Simulation summary

reaction Ir(EtCp)(chd)* + O* → Ir(cyclo[CH2CHCHCHCHCH])(EtCp)* + OH* on Ir(111), chd: 1,3-cyclohexadiene; rev-vdW-DF2; r(C···H) of the scissile bond in the transition structure 1.43 Å; r(H···O) of the newly forming bond in the transition structure 1.17 Å; modulus of the imaginary harmonic frequency of the transition structure on a rigid slab 1119 1/cm; net charge on the adsorbate at the saddle point (Bader partitioning) -0.11 e; ZPE(TS) − ZPE(reactant state) -0.11 eV
Mo(110), with half a layer of O in threefold hollows (2×1), surface Mo atom (bonded to O and 10 Mo, and to N of the adsorbate; 0.9 Å below the adsorbate-free surface's top heavy atom) beside intact adsorbed HfCp(NMe2)3, coverage 0.89 per nm²; r²SCAN on r²SCAN+rVV10 geometries (remark: at best metastable, as a reacted form is lower); ground-state Bader charge of Mo 0.54 e; Mo Bader charge (core-hole state, incl. hole charge) 0.11 e
an isolated pair of neutral He and Pb atoms, lowest electronic state found, classical scattering by the repulsive part of the potential, Pb striking He at rest, by laboratory energy; scalar-relativistic r²SCAN (remark: not checked against measurements); nuclear stopping cross-section Sn(E) at E = 5277 eV 388 eV Å²; nuclear stopping cross-section Sn(E) at E = 15830 eV 593 eV Å²; nuclear stopping cross-section Sn(E) at E = 52766 eV 842 eV Å²; nuclear stopping cross-section Sn(E) at E = 158299 eV 1000 eV Å²
diamond cubic elemental silicon (Fd-3m), tantalum interstitial, charge +1, spin 1, about C3v symmetry, nucleus: Si with 4 Si at 2.34 to 2.35 Å, 4.54 Å from the atom with the most spin, mean of 6 alike; PBEsol on HSE06 geometries (remark: the ground state is unsure; sensitive to the k-mesh; the isotropic part lacks core polarization); A_iso(²⁹Si) -7.02 MHz; anisotropic ²⁹Si hyperfine constant b (A∥ = a + 2b) -0.20 MHz
the reaction W(OH)* + H* → W* + H2O* on W(110); harmonic transition-state theory on rev-vdW-DF2 (remark: this method missed its lab check on barriers; the saddle is only one stage's, and another may be higher; DFT didn't follow the whole path); base-10 logarithm of the per-site forward rate constant in s⁻¹ at 200 °C and unit coverages -7.7; base-10 logarithm of the per-site forward rate constant in s⁻¹ at 300 °C and unit coverages -3.9; base-10 logarithm of the per-site forward rate constant in s⁻¹ at 400 °C and unit coverages -1.2; log10 of the backward rate constant in site⁻¹ s⁻¹ at 300 °C and unit coverages 9.8
the reaction CH3CH2CHC* → CH3CHCHC* + H* on Ru(10-15); harmonic transition-state theory on r²SCAN+rVV10//rev-vdW-DF2 (remark: the same calculation in rev-vdW-DF2 missed its lab check on barriers); log₁₀ of the forward rate constant kf (s⁻¹) at 200 °C 12.9; log₁₀ of the forward rate constant kf (s⁻¹) at 300 °C 12.8; log₁₀ of the forward rate constant kf (s⁻¹) at 400 °C 12.8; log10 of the backward rate constant in site⁻¹ s⁻¹ at 300 °C and unit coverages 6.2
cubic BAs (F-43m), interstitial H, in its lowest form at each charge; r2SCAN meta-GGA (remark: not checked against measurements); (0/-1) thermodynamic transition level above the valence band edge 0.75 eV; dε(0/-1)/dP, referenced to the VBM -13 meV/GPa; pressure coefficient of EC − ε(0/-1) 6 meV/GPa
orthorhombic tritantalum pentanitride, aluminum interstitial; DD-RSH-CAM + a hydrogenic model with r²SCAN's band mass (remark: a lower state may be missing; this method missed its lab check); (+3/+2) thermodynamic transition level above the valence band edge 2.27 eV; (+3/+2) thermodynamic transition level below the conduction band edge 0.03 eV; (+2/+1) thermodynamic transition level above the valence band edge 2.29 eV; (+2/+1) thermodynamic transition level below the conduction band edge 0.01 eV; (+1/0) thermodynamic transition level above the valence band edge 2.30 eV; (+1/0) thermodynamic transition level below the conduction band edge 0.00 eV
low-cristobalite SiO2(101) with 4.9 single silanol groups per square nanometre, reaction O-Hf(C5H5)(NMe2)2* → O-Hf(C5H5)(NMeCH2)* + HNMe2 (hydrogen transfer between ligands; following O-H* + HfCp(NMe2)3 → O-Hf(C5H5)(NMe2)2* + HNMe2; the grafted Hf is bonded to one O of the surface), surface cell area 1.63 nm²; transition-state theory on RPBE//r²SCAN+rVV10 (remark: not checked against measurements); log10 k (k in s⁻¹) at 100 °C -5.7; log10 k (k in s⁻¹) at 200 °C -1.8; log10 k (k in s⁻¹) at 300 °C 0.8; log10 k (k in s⁻¹) at 400 °C 2.6
cubic indium sesquioxide, oxygen self-interstitial paired with a titanium-on-indium substitution, charge 0, spin 1/2, on the In site with 6 O at a mean 2.19 Å, about C1 symmetry, nucleus: In with 6 O at 2.12 to 2.27 Å, 2.64 Å from the atom with the most spin; PBEsol on HSE06 geometries (remark: this charge is never the stable one; the isotropic part lacks core polarization); ¹¹⁵In isotropic hyperfine constant -41.8 MHz; axial component of the ¹¹⁵In hyperfine tensor, (A∥ − a_iso)/2 2.13 MHz
isolated neutral Sb–Bi atom pair, spin-polarized (unrestricted), lowest state found; scalar-relativistic r²SCAN; expectation value of the total spin-squared operator S² at r = 0.9 Å 0.44; expectation value of the total spin-squared operator S² at r = 1 Å 0.00; expectation value of the total spin-squared operator S² at r = 1.1 Å 0.00; expectation value of the total spin-squared operator S² at r = 1.2 Å 0.00; expectation value of the total spin-squared operator S² at r = 1.3 Å 0.00; expectation value of the total spin-squared operator S² at r = 1.4 Å 0.00
monoclinic zirconium oxide (P2_1/c), oxygen self-interstitial, charge 0, on the O site with 3 Zr at 2.05 to 2.16 Å, atom: Zr with 8 O at 2.09 to 2.31 Å, 2.2 Å from the defect; r2SCAN meta-GGA; ground-state Bader charge of Zr 2.65 e; change in Zr Bader charge relative to the perfect crystal -0.01 e
amorphous Al2O3 with a surface OH density of 7.2 nm⁻², surface Al atom (bonded to 6 O; 2.0 Å below the adsorbate-free surface's top heavy atom) beside reacted HCl (split into Cl (on Al) and H (on O)), adsorbate coverage of 0.90 per nm²; PBEsol ΔSCF on r²SCAN+rVV10 geometries (remark: its lab check passed, but had no case like this; one small patch, and a learned potential made the glass; the surface is metastable, as it has a lower form; other products may be lower); ΔBE(Al 2p3/2) vs. the substrate peak 0.79 eV
gaseous Al3(NMe2)3H6, from the crystal with space group P21/c, 4 formula units per primitive cell; rev-vdW-DF2; permanent dipole moment 3.64 D; smallest harmonic vibrational wavenumber ν̃_min 74 1/cm; average length of the Al–N bonds 1.967 Å
gas-phase dissociative ionization e⁻ + TaEtCl → TaEt⁺ (rearranged) + Cl + 2 e⁻; CCSD(T)//ωB97X-D3(BJ) (remark: not checked against measurements; a ground state's spin is unsure; spin-contaminated); 0 K thermochemical limit for the reaction 11.86 eV
amorphous Si3N4 with 4.3 NH2 and 4.3 NH per nm², O atom (in O2; bonded to O, and to N of the surface) of reacted O2 (split into O (on N) and O (on Si)), coverage 0.86 per nm²; r²SCAN ΔSCF on r²SCAN+rVV10 geometries (remark: its lab check passed, but had no case like this; one small patch, and a learned potential made the glass; the surface is metastable, as it has a lower form; other products may be lower; less sure, as electrons probably drifted into a level that the hole pulls down); O 1s binding energy (referenced to the vacuum level of the adsorbate-free surface, calibrated to one measured line) 537.15 eV
isolated Mo adatom on one Ru layer pseudomorphic with Rh(111); DFT (PBEsol) (remark: the same calculation in r2SCAN+rVV10 missed its lab check on metal adatoms; the added element's arrangement is assumed); adatom adsorption energy, E_ads = E(slab+atom) − E(slab) − E(atom) -6.499 eV
rutile TiO2 with 1 Mg for Ti and 2 F for O in 16 formula units, lowest arrangement found, stress-free, space group C2/m, the ideal rutile cell's axes a ≤ b; PBEsol on r²SCAN+rVV10 geometries (remark: not checked against measurements); average BEC of Ti along a 5.91 e; average Born effective charge of Ti along the b axis 5.91 e; mean cc component of the Born effective charge tensor of Ti 7.37 e; average BEC of Mg along a 2.52 e; average Born effective charge of Mg along the b axis 2.52 e; mean cc component of the Born effective charge tensor of Mg 2.53 e
a 4-layer stack of WSe2 in AbA CaC AcA CbC stacking, sites lettered from the bottom, anions in capitals; rev-vdW-DF2 (remark: not checked against measurements); E_VBM − E_vac (top side) -5.148 eV; conduction band minimum relative to the top vacuum level -4.064 eV
amorphous form of InGaZnO4, O atom (bonded to 3 In and 1 Ga; 3.04 Å from the defect) at interstitial H (charge +1; as a hydroxyl; nearest metals Ga at 2.4 Å, In at 2.5 Å, In at 2.7 Å, In at 2.9 Å and In at 3.0 Å); r2SCAN meta-GGA (remark: such values missed their lab check; a learned potential made the glass); ¹⁷O QCC (C_Q) 3.63 MHz; quadrupole asymmetry parameter η 0.78
zinc blende AlN with B on 8.33% of the cation sites, stress-free, one quasi-random Al44B4N48 cell; r²SCAN+rVV10 (remark: not checked against measurements); total energy relative to the wurtzite structure 55.1 meV per formula unit
SiH2F2 adsorbed on Ni-terminated δ-Ni2Si(100) (axes b < a < c); RPBE//rev-vdW-DF2 (remark: the same calculation in rev-vdW-DF2 missed its lab check on binding energies); harmonic Gibbs free energy of adsorption at 10 Pa and 200 °C 0.07 eV; harmonic Gibbs free energy of adsorption at 10 Pa and 300 °C 0.33 eV; harmonic Gibbs free energy of adsorption at 10 Pa and 400 °C 0.57 eV
the gas-phase dissociative ionization e⁻ + GaBr3(CO) → GaBr2(CO)⁺ + Br + 2 e⁻; CCSD(T)//ωB97X-D3(BJ) (remark: not checked against measurements); 0 K thermochemical limit for the reaction 10.88 eV
4H-carborundum, oxygen interstitial paired with a fluorine-on-carbon substitution, global-minimum configuration found for each charge state; r2SCAN meta-GGA (remark: not checked against measurements); lowest principal elastic dipole moment at charge +1 and EF = Ev (positive sign: defect expands the lattice) 6.3 eV; second-largest principal value of the elastic dipole tensor Pij at q = +1 with the Fermi level at the valence band edge (positive sign for expansion) 10.0 eV; P_max(q = +1, EF = E_VBM), largest eigenvalue of the elastic dipole tensor (positive = expansion) 25.0 eV